Relaxed structures from a DFT study of these cases:
- interstitial C in Al3Lu (Pm-3m)
- interstitial C next to a vacancy of Lu in Al3Lu (Pm-3m)
- interstitial C next to a vacancy of Al in Al3Lu (Pm-3m)

They can include metastable forms and reference structures, such as a clean host or a free molecule. Learned potentials proposed many of the starting structures, and made any amorphous part.

A periodic cell (Al162CLu54), relaxed in r2SCAN:
217
Lattice="12.482 0 12.482 0 12.482 12.482 -12.482 -12.482 0" pbc="T T T"
Lu -8.318 -8.318 -0.002
Al -6.241 -6.241 0
Lu -4.164 -4.164 -0.002
Al -8.347 -10.389 2.08
Al -10.389 -8.347 2.08
Al -6.242 -8.323 2.08
Al -8.323 -6.242 2.08
Al -4.159 -6.24 2.08
Al -6.24 -4.159 2.08
Al -2.093 -4.135 2.08
Al -4.135 -2.093 2.08
Al 0 -2.04 2.08
Al -2.04 0 2.08
C 0 0 2.08
Al 2.04 0 2.08
Al 0 2.04 2.08
Al -6.249 -10.402 4.158
Lu -8.318 -8.318 4.163
Lu -4.163 -8.319 4.16
Al -10.402 -6.249 4.158
Al -6.241 -6.241 4.16
Al -2.08 -6.234 4.158
Lu -8.319 -4.163 4.16
Lu -4.164 -4.164 4.163
Lu 0 -4.138 4.163
Al -6.234 -2.08 4.158
Al -2.096 -2.096 4.204
Al 2.096 -2.096 4.204
Lu -4.138 0 4.163
Lu 4.138 0 4.163
Al -2.096 2.096 4.204
Al 2.096 2.096 4.204
Lu 0 4.138 4.163
Lu 0 0 4.323
Al -6.241 -8.319 6.242
Al -8.319 -6.241 6.242
Al -4.163 -6.241 6.242
Al 0 -6.235 6.239
Al -6.241 -4.163 6.242
Al -6.235 0 6.239
Al 6.235 0 6.239
Al 0 6.235 6.239
Al -2.08 -4.164 6.251
Al 2.08 -4.164 6.251
Al -4.164 -2.08 6.251
Al 0 -2.114 6.302
Al 4.164 -2.08 6.251
Al -2.114 0 6.302
Al 2.114 0 6.302
Al -4.164 2.08 6.251
Al 0 2.114 6.302
Al 4.164 2.08 6.251
Al -2.08 4.164 6.251
Al 2.08 4.164 6.251
Al -6.241 -10.398 8.321
Lu -4.163 -8.32 8.316
Al -10.398 -6.241 8.321
Al -6.241 -6.241 8.321
Al -2.084 -6.241 8.321
Lu -8.32 -4.163 8.316
Lu -4.163 -4.163 8.327
Lu 0 -4.172 8.34
Lu 4.163 -4.163 8.327
Al -6.241 -2.084 8.321
Al -2.084 -2.084 8.343
Al 2.084 -2.084 8.343
Lu -4.172 0 8.34
Lu 0 0 8.332
Lu 4.172 0 8.34
Al -2.084 2.084 8.343
Al 2.084 2.084 8.343
Lu -4.163 4.163 8.327
Lu 0 4.172 8.34
Lu 4.163 4.163 8.327
Al -4.164 -10.402 10.392
Al -6.241 -8.319 10.401
Al -2.08 -8.318 10.392
Al -8.319 -6.241 10.401
Al -4.163 -6.241 10.401
Al 0 -6.247 10.404
Al -10.402 -4.164 10.392
Al -6.241 -4.163 10.401
Al -2.083 -4.164 10.41
Al 2.083 -4.164 10.41
Al -8.318 -2.08 10.392
Al -4.164 -2.083 10.41
Al 0 -2.082 10.414
Al 4.164 -2.083 10.41
Al -6.247 0 10.404
Al -2.082 0 10.414
Al 2.082 0 10.414
Al 6.247 0 10.404
Al -4.164 2.083 10.41
Al 0 2.082 10.414
Al 4.164 2.083 10.41
Al -2.083 4.164 10.41
Al 2.083 4.164 10.41
Al 0 6.247 10.404
Al -2.096 -10.386 12.438
Al -10.386 -2.096 12.438
Lu 0 -8.344 12.48
Al -2.08 -6.249 12.485
Al 2.08 -6.249 12.485
Lu -4.163 -4.163 12.483
Lu 0 -4.171 12.488
Lu 4.163 -4.163 12.483
Al -6.249 -2.08 12.485
Al -2.082 -2.082 12.488
Al 2.082 -2.082 12.488
Al 6.249 -2.08 12.485
Lu -8.344 0 12.48
Lu -4.171 0 12.488
Lu 0 0 12.49
Lu 4.171 0 12.488
Lu 8.344 0 12.48
Al -6.249 2.08 12.485
Al -2.082 2.082 12.488
Al 2.082 2.082 12.488
Al 6.249 2.08 12.485
Lu -4.163 4.163 12.483
Lu 0 4.171 12.488
Lu 4.163 4.163 12.483
Lu 8.318 4.164 12.48
Al -2.08 6.249 12.485
Al 2.08 6.249 12.485
Al 6.241 6.241 12.482
Lu 0 8.344 12.48
Lu 4.164 8.318 12.48
Al 0 -6.27 14.562
Al -2.085 -4.164 14.562
Al 2.085 -4.164 14.562
Al -4.164 -2.085 14.562
Al 0 -2.087 14.562
Al 4.164 -2.085 14.562
Al -6.27 0 14.562
Al -2.087 0 14.562
Al 2.087 0 14.562
Al 6.27 0 14.562
Al -4.164 2.085 14.562
Al 0 2.087 14.562
Al 4.164 2.085 14.562
Al 8.347 2.093 14.562
Al 10.389 4.135 14.562
Al -2.085 4.164 14.562
Al 2.085 4.164 14.562
Al 6.242 4.159 14.562
Al 4.159 6.242 14.562
Al 8.323 6.24 14.562
Al 0 6.27 14.562
Al 2.093 8.347 14.562
Al 6.24 8.323 14.562
Al 4.135 10.389 14.562
Lu 0 -4.171 16.636
Al -2.082 -2.082 16.637
Al 2.082 -2.082 16.637
Lu -4.171 0 16.636
Lu 0 0 16.635
Lu 4.171 0 16.636
Al -2.082 2.082 16.637
Al 2.082 2.082 16.637
Al 6.249 2.08 16.64
Lu 0 4.171 16.636
Lu 4.163 4.163 16.642
Lu 8.318 4.164 16.645
Al 2.08 6.249 16.64
Al 6.241 6.241 16.642
Al 10.402 6.234 16.64
Lu 4.164 8.318 16.645
Lu 8.319 8.319 16.642
Al 6.234 10.402 16.64
Al -2.083 -4.164 18.714
Al 2.083 -4.164 18.714
Al -4.164 -2.083 18.714
Al 0 -2.082 18.711
Al 4.164 -2.083 18.714
Al -2.082 0 18.711
Al 2.082 0 18.711
Al -4.164 2.083 18.714
Al 0 2.082 18.711
Al 4.164 2.083 18.714
Al -2.083 4.164 18.714
Al 2.083 4.164 18.714
Al 6.241 4.163 18.724
Al 4.163 6.241 18.724
Al 8.319 6.241 18.724
Al 6.241 8.319 18.724
Lu 0 -4.172 20.784
Al -2.084 -2.084 20.781
Al 2.084 -2.084 20.781
Lu -4.172 0 20.784
Lu 0 0 20.793
Lu 4.172 0 20.784
Al -2.084 2.084 20.781
Al 2.084 2.084 20.781
Al 6.241 2.084 20.803
Lu 0 4.172 20.784
Lu 4.163 4.163 20.798
Al 2.084 6.241 20.803
Al 6.241 6.241 20.803
Al 10.398 6.241 20.803
Lu 8.32 8.32 20.798
Al 6.241 10.398 20.803
Al 0 -2.114 22.823
Al -2.114 0 22.823
Al 2.114 0 22.823
Al 0 2.114 22.823
Al 4.164 2.08 22.874
Al 2.08 4.164 22.874
Al 6.241 4.163 22.883
Al 4.163 6.241 22.883
Al 8.319 6.241 22.883
Al 6.241 8.319 22.883
Al 10.402 8.318 22.874
Al 8.318 10.402 22.874
Lu 0 0 24.802
Al 2.096 2.096 24.92
Al 10.386 10.386 24.92

A periodic cell (Al162CLu53), relaxed in r2SCAN:
216
Lattice="12.482 0 12.482 0 12.482 12.482 -12.482 -12.482 0" pbc="T T T"
Lu -4.158 -4.157 0
Al 0 -2.006 2.012
Al 0 1.947 1.99
Al -8.355 -10.42 2.085
Al -6.249 -8.326 2.077
Al -6.239 -4.162 2.08
Al -4.157 -2.077 2.079
Al -2.057 -0.051 2.057
Al -10.397 -10.42 4.127
Lu -8.324 -8.331 4.158
Lu -4.163 -8.32 4.163
Al -6.241 -6.243 4.156
Lu -8.322 -4.164 4.16
Lu -4.154 -4.16 4.154
Lu 0 -4.157 4.158
Al -6.242 -2.086 4.162
Al -2.079 -2.077 4.157
Al 2.079 -2.077 4.157
Lu -4.171 -0.006 4.171
Lu 0 -0.011 4.17
Al -6.241 -8.325 6.241
Al -2.077 -8.326 6.249
Al -8.326 -6.243 6.241
Al -4.156 -6.243 6.241
Al 0 -6.243 6.246
Al -10.402 -4.162 6.243
Al -6.241 -4.163 6.241
Al -2.08 -4.162 6.239
Al -8.32 -2.086 6.24
Al -4.162 -2.086 6.242
Al 0 -2.083 6.237
Al -6.241 -0.007 6.241
Al -2.086 0.002 6.236
Al 2.086 0.002 6.236
Al -4.159 2.078 6.243
Al 0 2.082 6.215
Al 4.159 2.078 6.243
Al -2.077 4.156 6.233
Al 2.077 4.156 6.233
Lu -8.319 -8.32 8.319
Lu -4.158 -8.331 8.324
Al -6.241 -6.243 8.326
Al -2.075 -6.242 8.322
Al 2.075 -6.242 8.322
Lu -8.328 -4.16 8.328
Lu -4.16 -4.164 8.322
Lu 4.16 -4.164 8.322
Lu 0 -4.149 8.314
Al -10.403 -2.077 8.325
Al -6.24 -2.086 8.32
Al -2.082 -2.078 8.32
Al 2.082 -2.078 8.32
Lu -8.311 -0.006 8.311
Lu -4.161 -0.003 8.321
Lu 0 0.005 8.31
Lu 4.161 -0.003 8.321
Al -6.239 2.078 8.323
Al -2.085 2.081 8.32
Al 2.085 2.081 8.32
Al 6.239 2.078 8.323
Lu 0 4.157 8.315
Al -2.078 6.239 8.321
Al 2.078 6.239 8.321
Lu 0 8.325 8.324
Al -2.085 -10.42 8.355
Lu 0 -8.336 8.352
Al -4.127 -10.42 10.397
Al -2.085 -8.304 10.397
Al 2.085 -8.304 10.397
Al -4.16 -6.242 10.407
Al 0 -6.206 10.384
Al 4.16 -6.242 10.407
Al -6.243 -4.162 10.402
Al -2.081 -4.15 10.401
Al 2.081 -4.15 10.401
Al -8.325 -2.077 10.403
Al -4.162 -2.078 10.4
Al 0 -2.072 10.4
Al 4.162 -2.078 10.4
Al 8.325 -2.077 10.403
Al -10.425 -0.051 10.425
Al -6.246 0.002 10.396
Al -2.082 0.005 10.4
Al 2.082 0.005 10.4
Al 6.246 0.002 10.396
Al -4.162 2.081 10.397
Al 0 2.083 10.397
Al 4.162 2.081 10.397
Al -6.249 4.156 10.405
Al -2.082 4.161 10.4
Al 2.082 4.161 10.4
Al 6.249 4.156 10.405
Al -4.161 6.239 10.404
Al 0 6.247 10.4
Al 4.161 6.239 10.404
Al -2.07 8.335 10.412
Al 2.07 8.335 10.412
C 0 -10.562 12.482
Lu -4.13 -8.336 12.482
Lu 4.13 -8.336 12.482
Lu 0 -8.23 12.482
Al -6.236 -6.243 12.482
Al -2.098 -6.206 12.482
Al 2.098 -6.206 12.482
Al 6.236 -6.243 12.482
Lu 0 -4.156 12.482
Lu -4.168 -4.149 12.482
Lu 4.168 -4.149 12.482
Al -6.245 -2.083 12.482
Al -2.082 -2.072 12.482
Al 2.082 -2.072 12.482
Al 6.245 -2.083 12.482
Al -10.47 -2.006 12.482
Al 10.47 -2.006 12.482
Lu -8.312 -0.011 12.482
Lu -4.172 0.005 12.482
Lu 0 0.008 12.482
Lu 4.172 0.005 12.482
Lu 8.312 -0.011 12.482
Al -10.492 1.947 12.482
Al 10.492 1.947 12.482
Al -6.267 2.082 12.482
Al -2.085 2.083 12.482
Al 2.085 2.083 12.482
Al 6.267 2.082 12.482
Lu -4.167 4.157 12.482
Lu 0 4.164 12.482
Lu 4.167 4.157 12.482
Al -2.082 6.247 12.482
Al 2.082 6.247 12.482
Lu 0 8.321 12.482
Lu 4.158 8.325 12.482
Al 2.057 12.431 14.539
Al -2.085 -8.304 14.567
Al 2.085 -8.304 14.567
Al -4.16 -6.242 14.557
Al 0 -6.206 14.58
Al 4.16 -6.242 14.557
Al -2.081 -4.15 14.563
Al 2.081 -4.15 14.563
Al -4.162 -2.078 14.564
Al 0 -2.072 14.564
Al 4.162 -2.078 14.564
Al -6.246 0.002 14.568
Al -2.082 0.005 14.564
Al 2.082 0.005 14.564
Al 6.246 0.002 14.568
Al -4.162 2.081 14.567
Al 0 2.083 14.567
Al 4.162 2.081 14.567
Al 8.355 2.062 14.567
Al -2.082 4.161 14.564
Al 2.082 4.161 14.564
Al 6.249 4.156 14.559
Al -4.161 6.239 14.56
Al 0 6.247 14.564
Al 4.161 6.239 14.56
Al -2.07 8.335 14.552
Al 2.07 8.335 14.552
Al 6.239 8.32 14.562
Al 4.157 10.405 14.561
Lu 0 -8.336 16.612
Al -2.075 -6.242 16.642
Al 2.075 -6.242 16.642
Lu 0 -4.149 16.65
Al -2.082 -2.078 16.644
Al 2.082 -2.078 16.644
Lu -4.161 -0.003 16.643
Lu 4.161 -0.003 16.643
Al -6.239 2.078 16.641
Al -2.085 2.081 16.644
Al 2.085 2.081 16.644
Al 6.239 2.078 16.641
Al 10.397 2.062 16.609
Lu 0 4.157 16.649
Lu 4.163 4.162 16.645
Lu 8.324 4.151 16.64
Al -2.078 6.239 16.643
Al 2.078 6.239 16.643
Al 6.241 6.239 16.638
Lu 4.154 8.322 16.636
Lu 8.322 8.318 16.642
Al 6.242 10.396 16.644
Lu 0 0.005 16.654
Lu 4.171 12.477 16.653
Al 0 -6.243 18.718
Al 0 -2.083 18.727
Al -2.086 0.002 18.728
Al 2.086 0.002 18.728
Al -4.159 2.078 18.721
Al 0 2.082 18.749
Al 4.159 2.078 18.721
Al 2.077 4.156 18.731
Al 6.241 4.157 18.723
Al 4.156 6.239 18.723
Al 8.326 6.239 18.723
Al 2.08 8.32 18.721
Al 6.241 8.32 18.723
Al 10.402 8.32 18.725
Al 4.162 10.396 18.724
Al 8.32 10.396 18.722
Al 6.241 12.475 18.723
Lu 0 -0.011 20.794
Al 2.085 2.062 20.837
Lu 4.158 4.151 20.806
Lu 8.319 4.162 20.802
Al 6.241 6.239 20.808
Lu 8.328 8.322 20.81
Al 6.24 10.396 20.802
Al 10.403 10.405 20.807
Lu 8.311 12.477 20.793
Al 4.127 2.062 22.88
Al 6.243 8.32 22.884
Al 10.425 12.431 22.907
Al 0 -2.006 22.952
Al 0 1.947 22.974

A periodic cell (Al161CLu54), relaxed in r2SCAN:
216
Lattice="12.482 0 12.482 0 12.482 12.482 -12.482 -12.482 0" pbc="T T T"
Al -10.518 -12.325 2.08
Al -8.314 -10.376 2.08
Al -10.404 -8.383 2.08
Al -6.238 -4.155 2.08
Al -2.083 -4.138 2.08
Al -4.102 -2.084 2.08
C 0 -0.125 2.08
Al -6.246 -10.402 4.155
Lu -8.311 -8.314 4.163
Lu -4.161 -8.319 4.161
Al -10.401 -6.248 4.153
Al -6.24 -6.24 4.163
Al -2.081 -6.239 4.158
Lu -8.317 -4.16 4.159
Lu -4.164 -4.167 4.163
Lu 0 -4.159 4.176
Al -6.228 -2.076 4.154
Al -2.095 -2.107 4.211
Al 2.095 -2.107 4.211
Lu -4.126 0.006 4.151
Lu 4.126 0.006 4.151
Al -2.088 2.107 4.221
Al 2.088 2.107 4.221
Lu 0 4.153 4.164
Lu 0 -0.017 4.289
Al -10.399 -8.311 6.249
Al -6.241 -8.32 6.24
Al -8.318 -6.24 6.241
Al -4.161 -6.24 6.243
Al 0 -6.242 6.243
Al -6.239 -4.161 6.241
Al -4.165 -2.078 6.248
Al 4.165 -2.078 6.248
Al -6.232 0.003 6.234
Al 6.232 0.003 6.234
Al -4.155 2.081 6.245
Al 4.155 2.081 6.245
Al 0 6.24 6.24
Al -2.083 -4.167 6.253
Al 2.083 -4.167 6.253
Al 0 -2.117 6.296
Al -2.113 -0.003 6.295
Al 2.113 -0.003 6.295
Al 0 2.11 6.263
Al -6.241 -10.398 8.321
Lu -4.164 -8.321 8.315
Al -10.398 -6.242 8.32
Al -6.241 -6.24 8.321
Al -2.084 -6.242 8.323
Lu -8.318 -4.16 8.315
Lu -4.164 -4.16 8.327
Lu 0 -4.172 8.339
Lu 4.164 -4.16 8.327
Al -6.241 -2.083 8.321
Al -2.083 -2.082 8.34
Al 2.083 -2.082 8.34
Al 6.241 -2.083 8.321
Lu -4.174 0 8.34
Lu 0 0.003 8.324
Lu 4.174 0 8.34
Al -2.086 2.082 8.338
Al 2.086 2.082 8.338
Lu -4.164 4.161 8.327
Lu 0 4.167 8.331
Lu 4.164 4.161 8.327
Al -4.155 -10.401 10.398
Al 0 -10.372 10.38
Al -2.083 -8.311 10.393
Al 2.083 -8.311 10.393
Al -8.321 -6.24 10.4
Al -4.164 -6.24 10.402
Al 0 -6.242 10.403
Al -10.399 -4.167 10.389
Al -6.243 -4.161 10.401
Al -2.083 -4.164 10.41
Al 2.083 -4.164 10.41
Al -8.317 -2.078 10.394
Al -4.165 -2.081 10.411
Al 0 -2.082 10.413
Al 4.165 -2.081 10.411
Al 8.317 -2.078 10.394
Al -6.25 0.003 10.409
Al -2.082 0 10.411
Al 2.082 0 10.411
Al 6.25 0.003 10.409
Al -4.16 2.082 10.41
Al 0 2.08 10.407
Al 4.16 2.082 10.41
Al -6.241 4.162 10.403
Al -2.082 4.162 10.408
Al 2.082 4.162 10.408
Al 6.241 4.162 10.403
Al 0 6.24 10.4
Al -2.088 -10.375 12.422
Al -10.387 -2.107 12.432
Lu 0 -8.329 12.479
Al -2.081 -6.248 12.489
Al 2.081 -6.248 12.489
Lu -4.165 -4.16 12.484
Lu 0 -4.172 12.49
Lu 4.165 -4.16 12.484
Al -6.254 -2.076 12.489
Al -2.081 -2.082 12.487
Al 2.081 -2.082 12.487
Al 6.254 -2.076 12.489
Lu -8.356 0.006 12.492
Lu -4.169 -0.001 12.489
Lu 0 0.001 12.488
Lu 4.169 -0.001 12.489
Lu 8.356 0.006 12.492
Al -6.246 2.08 12.488
Al -2.082 2.081 12.487
Al 2.082 2.081 12.487
Al 6.246 2.08 12.488
Lu -8.311 4.168 12.48
Lu -4.161 4.163 12.482
Lu 0 4.165 12.485
Lu 4.161 4.163 12.482
Lu 8.311 4.168 12.48
Al -6.24 6.242 12.48
Al -2.081 6.243 12.484
Al 2.081 6.243 12.484
Al 6.24 6.242 12.48
Lu -4.164 8.315 12.48
Lu 0 8.323 12.467
Lu 4.164 8.315 12.48
Al 0 -6.278 14.562
Al -4.153 -6.243 14.562
Al 4.153 -6.243 14.562
Al -2.084 -4.16 14.562
Al 2.084 -4.16 14.562
Al -4.163 -2.083 14.562
Al 0 -2.085 14.562
Al 4.163 -2.083 14.562
Al -6.27 0 14.562
Al -2.085 0 14.562
Al 2.085 0 14.562
Al 6.27 0 14.562
Al 10.518 0.157 14.562
Al -4.165 2.084 14.562
Al 0 2.085 14.562
Al 4.165 2.084 14.562
Al 8.314 2.106 14.562
Al 10.404 4.099 14.562
Al -6.234 4.164 14.562
Al -2.082 4.16 14.562
Al 2.082 4.16 14.562
Al 6.234 4.164 14.562
Al -4.16 6.239 14.562
Al 4.16 6.239 14.562
Al 0 6.258 14.562
Al 2.083 8.344 14.562
Al 6.238 8.327 14.562
Al 0 10.364 14.562
Al 4.102 10.398 14.562
Lu 0 -4.172 16.635
Al -2.081 -2.082 16.637
Al 2.081 -2.082 16.637
Lu -4.169 -0.001 16.636
Lu 0 0.001 16.636
Lu 4.169 -0.001 16.636
Al -2.082 2.081 16.637
Al 2.082 2.081 16.637
Al 6.246 2.08 16.637
Lu 0 4.165 16.639
Lu 4.161 4.163 16.643
Lu 8.311 4.168 16.645
Al 2.081 6.243 16.64
Al 6.24 6.242 16.645
Al 10.401 6.234 16.635
Lu 4.164 8.315 16.645
Lu 8.317 8.322 16.641
Al 6.228 10.406 16.636
Al -2.083 -4.164 18.714
Al 2.083 -4.164 18.714
Al -4.165 -2.081 18.713
Al 0 -2.082 18.712
Al 4.165 -2.081 18.713
Al -2.082 0 18.713
Al 2.082 0 18.713
Al -4.16 2.082 18.715
Al 0 2.08 18.718
Al 4.16 2.082 18.715
Al -2.082 4.162 18.717
Al 2.082 4.162 18.717
Al 6.241 4.162 18.722
Al 10.399 4.171 18.731
Al 4.161 6.242 18.725
Al 8.318 6.242 18.723
Al 6.239 8.321 18.723
Lu 0 -4.172 20.786
Al -2.083 -2.082 20.785
Al 2.083 -2.082 20.785
Lu -4.174 0 20.784
Lu 0 0.003 20.801
Lu 4.174 0 20.784
Al -2.086 2.082 20.787
Al 2.086 2.082 20.787
Al 6.241 2.084 20.803
Lu 0 4.167 20.793
Lu 4.164 4.161 20.797
Al 2.084 6.241 20.805
Al 6.241 6.242 20.803
Al 10.398 6.241 20.802
Lu 8.318 8.322 20.797
Al 0 -2.117 22.829
Al -2.113 -0.003 22.829
Al 2.113 -0.003 22.829
Al 4.155 2.081 22.88
Al 4.164 6.242 22.884
Al 8.321 6.242 22.882
Al 6.243 8.321 22.883
Al 10.399 8.315 22.871
Lu 0 -0.017 24.835
Al 2.088 2.107 24.904
Al 10.387 10.375 24.914
